Calculated properties

| compound | symmetry | theory | E$_f$ [eV/atom] |
|---|---|---|---|
| CoNi$_3$Si$_4$ | R3 | SevenNet-0 (machine-learned potential) | -0.51 |